* CaCdPH (No. 166): AM05 directional harmonic mean hole mass ⟨1/mh*⟩⁻¹ 0.285 m_0